* Ba2CaZrH2O4 (P4/mbm): DFT (r2SCAN) volume 16 Å³ per atom
* Cd2Ag8GdLiGe4Te8Se8 (#5): r2SCAN+rVV10 volume 29 Å³ per atom
* BaK2Te2 (#19): rev-vdW-DF2 magnetic moment 0.0 μB per atom
* NiGeTeO6 (#163): r2SCAN+U volume 11 Å³ per atom
* AlGa4BeIr6 (#99): DFT (r2SCAN) shear modulus 111 GPa, Young's modulus 292 GPa
* Tl13Sb5O2(001) surface (#2): DFT (r2SCAN) adsorption energy of whole H2O in r2SCAN -0.57 eV
* RhCsTe2 (#166): r2SCAN+rVV10 volume 30 Å³ per atom
* Ti3Os5Ge2 (R-3m): BEEF-vdW density 14.19 g/cm³, energy above competing phases 2 meV/atom
* PdSbO4 (Cmmm), (010) surface: DFT (r2SCAN) work function 6.6 eV
* Ga2Ni7O10 (#2): r2SCAN+U calculated band gap 3.0 eV
* Ti3GeO8 (#91): an optimally tuned hybrid (PBE-based, with a spin-orbit correction) calculated excess of the least direct gap over the band gap, by the optimally tuned hybrid 0.03 eV
* lead-tin yellow type I (SnPb2O4) (#135), start: r²SCAN: GW (G0W0@r2SCAN) calculated band gap 3.8 eV